First-principles data

r²SCAN+rVV10 run on OH-terminated α-cristobalite SiO2(101) with 4.9 single Si-OH groups per nm², band of the Hf-O stretch of O bonded to Hf and Si (mixed with the symmetric Si-Cl stretch of Cl bonded to Si; skeletal bend at Si bonded to three Cl and O; one mode per cell) at the reacting site after the step Hf-O-H* + SiCl4 → Hf-O-SiCl3* + HCl (earlier: HfCl4 binds at O-H and loses Cl as HCl, then H2O replaces the grafted group's Cl with OH, releasing HCl (three times)), 1.6 nm² surface cell (remark: such values missed their lab check in r2SCAN+rVV10; the product may have lower forms) finished: harmonic frequency = 573 1/cm, harmonic wavenumber after deuteration (H → D) = 579 1/cm
rev-vdW-DF2 run on hydroxylated monoclinic HfO2(-111), with 2.3 terminal OH and 2.3 bridging OH per nm², band of the antisymmetric Hf-O stretch of O bonded to three Hf and Mo (mixed with the Mo-O stretch of O bonded to three Hf and Mo; the highest in wavenumber of 3 such; one mode per cell) at the reacting site after the step O-MoF5* + H2O → O-MoF4(OH)* + HF (earlier: MoF6 binds at O-H and loses F as HF), 1.3 nm² cell (remark: such values missed their lab check in r2SCAN+rVV10; other bonds also changed, which the equation doesn't show; the product may have lower forms; less sure, as it couples to atoms that were held) finished: harmonic frequency = 554 1/cm
rev-vdW-DF2 run on otherwise H-covered Si(110), band of the bend of SiH bonded to Ge and two Si (2 modes per cell) at the reacting site after the step SiH3CH3(g) → SiH2CH3* + H* (at two bonded surface atoms (bare Ge and bare Ge)), 1.3 nm² cell (remark: the product may have lower forms) finished: intensity-weighted harmonic frequency ΣI_iω_i/ΣI_i = 612 1/cm